Computed values

r²SCAN+rVV10 gives the reaction Ta(NMe2)5 → Ta(NMe2)4* + NMe2* (dissociative adsorption) on bare W(110) facet (1.13 nm² cell) (remark: other bonds change too) a transition-state interatomic distance of the Ta–N bond broken in the reaction of 2.59 Å and a lower bound on the magnitude of the imaginary frequency at the transition state of 41 1/cm.
r²SCAN on HSE06 geometries predicts that F on O's site next to Mg on Hf's site in HfO2 [Pca21] (charge 0, spin 1/2, on the O site with 3 Hf at a mean 2.10 Å, about C1 symmetry, nucleus: F with 2 Hf at 2.10 to 2.22 Å and 1 Mg at 2.33 Å, part of the defect, 3.06 Å from the atom with the most spin) (remark: this charge is never the stable one; the electron may be partly the host's own; in a test radical the isotropic part was over 25% off the all-electron value) has an isotropic ¹⁹F hyperfine coupling constant of -2.35 MHz and an axial component b of the fluorine-19 hyperfine interaction (A∥ = a_iso + 2b) of 3.69 MHz.
HSE06 on r²SCAN+rVV10 geometries predicts that a monolayer of AlInSe3 adopting the α-In2Se3 structure, layer sequence Se–In–Se–Al–Se from top to bottom (relaxed from a polar start, fourfold metal below and sixfold above) (remark: not checked against measurements; another form is lower than the polar one) has a VBM with respect to the top-side vacuum level (at 0.12 of the way from Γ to M) of -6.775 eV and an E_CBM(Γ) − E_vac (top side) of -4.959 eV.
RPBE on r²SCAN geometries gives gallium diffusing interstitially in ruthenium monosilicide (RuSi) [Pm-3m] (remark: not checked against measurements; sensitive to the numerical settings) an activation energy for migration in three dimensions of 1.27 eV, a dissolution energy of Ga at the rate-limiting saddle point (reference: bulk gallium) of 7.43 eV and an activation energy for migration as a true interstitial, with no stop on a host atom's site of 1.12 eV.
r²SCAN gives Zn at the Ta-terminated Cu(111)/B1-TaN(111) coincidence interface (one solute atom per 0.72 nm², matched at 13:9 surface cells, rotated by 13.9°, TaN strained by -2.3% and -2.3%) (remark: not checked against measurements; an idealized interface, with no sites tried inside the TaN; the partner has distorted; the conductor would break within itself first) a free-surface segregation energy of a solute from a substitutional site in bulk Cu to the Cu fracture surface (negative if bound) of -0.25 eV.
ωB97M-V//ωB97X-D3(BJ) gives the gas-phase dissociative electron attachment e⁻ + CoH(iPr-amd) → CoH + iPr-amd⁻ (iPr-amd: N,N'-diisopropylacetamidinato) (remark: not checked against measurements) a thermodynamic threshold energy at 0 K of 1.64 eV.
harmonic transition-state theory on RPBE//rev-vdW-DF2 predicts that the reaction Ru(cymene)(chd)* → Ru(chd)* + cymene* on Ru(0001) precovered with 5.0 O per nm² (1.59 nm² cell, chd: 1,3-cyclohexadiene, cymene: p-cymene) (remark: DFT didn't follow the whole path; may be too fast, as any rise to the separated fragments isn't counted; the reactant is unbound in this method, so this means little) has a decadic logarithm of the forward rate coefficient in s⁻¹ at 200 °C of -8.2, a decadic logarithm of the forward rate coefficient in s⁻¹ at 300 °C of -4.8 and a decadic logarithm of the forward rate coefficient in s⁻¹ at 400 °C of -2.3.
TASK predicts that In-site Cu near the a-HfO2/a-In2O3 interface (3.2 Å into the amorphous In2O3 from interface 1) (remark: one site in one model; a metastable level in HSE06; the glass itself may hold the carrier; includes a wider rearrangement of the stack) has an Et − Ev (0/-1), a-In2O3 of 1.39 eV.
G0W0@ωB97X-D3(BJ)//ωB97X-D3(BJ) predicts that gaseous Si(SiMe3)F3 (name: trifluoro(trimethylsilyl)silane) has an electron binding energy of occupied level 7, numbered downward from the highest with degenerate levels taken together of 15.1 eV, an electron binding energy of occupied level 8, numbered downward from the highest with degenerate levels taken together of 15.5 eV, an electron binding energy of occupied level 9, numbered downward from the highest with degenerate levels taken together of 16.1 eV, an electron binding energy of occupied level 10, numbered downward from the highest with degenerate levels taken together of 16.3 eV, an electron binding energy of occupied level 11, numbered downward from the highest with degenerate levels taken together of 17.3 eV and an electron binding energy of occupied level 12, numbered downward from the highest with degenerate levels taken together of 17.7 eV.
r²SCAN+rVV10//rev-vdW-DF2 predicts that Ni(Me-amd) adsorbed on Si-terminated NiSi2(111) precovered with 5.2 Cl per nm² (1.15 nm² cell, Me-amd: N,N'-dimethylacetamidinate) (remark: the same calculation in rev-vdW-DF2 missed its lab check on clean surfaces) has a ΔEf [Ni(s), CH4(g), NH3(g), H2(g) reference] of 2.70 eV and a change in adsorption energy relative to the clean surface (positive = weaker binding) of -0.10 eV.
HSE predicts that the point defect Cd_C in diamond (carbon) (charge +1, spin 3/2, about Td symmetry, nucleus: Cd with 12 C at 1.92 to 2.58 Å, part of the defect, 1.92 Å from the atom with the most spin) has a Voronoi atomic spin population ρ of 0.301 electrons, a local s-channel spin population (PAW-sphere projection) of -0.037 electrons, a p-orbital spin population in the atom's PAW sphere of 0.409 electrons, a d-orbital spin population in the atom's PAW sphere of 0.170 electrons and a f-orbital spin population in the atom's PAW sphere of 0.026 electrons.
DD-r²SCAN predicts that the point defect F_O in α-alumina [R-3c] (net spin 1 μB at charge 0 and 0 μB at charge -1) (remark: one charge is never the lowest (negative U); it has rearranged away from the named sites; one vibration describes it poorly; such values missed their lab check) has a Huang–Rhys factor on the q = 0 potential energy surface, starting from the q = -1 structure of 70, an effective phonon energy at charge 0, 0/-1 configuration coordinate of 37 meV, a Huang–Rhys factor on the q = -1 potential energy surface, starting from the q = 0 structure of 47, an effective phonon energy at charge -1, 0/-1 configuration coordinate of 38 meV and an emission FWHM at 0 K for hole capture in charge state -1 of 0.74 eV.